Calculated properties

Q: What does DD-PBE0 give for a neutral O vacancy defect (next to 2 Ti) in Ba3Ti2PbO9 in P-3m1, no. 164 (30-atom simulation cell)?
A: The computed widest band gap in the vicinity of the Fermi level is 3.399 eV and the computed E_LUMO − E_HOMO is 3.399 eV.

Q: What does r²SCAN give for the (010) surface of Ni7Al3 in C2/m (5.4 Å film)?
A: The mean nearest-neighbor separation is 2.373 Å, the slab thickness d between the centres of the outermost atoms is 4.658 Å and the shortest interatomic distance is 2.265 Å.

Task: estimate the HSE06 result for a (11-20)-oriented Na2Ta2SeS3 surface in P3m1, no. 156 (5.1 Å slab).
Answer: computed energy gap 0.00 eV

Q: What does GGA-PBEsol give for a (110)-oriented Mo2AsS2 surface in P21/m, no. 11 (11.2 Å slab) (remark: doubtful: the cell's symmetry or starting geometry may have kept it from a lower structure)?
A: The surface energy per unit area is 1.91 J m⁻².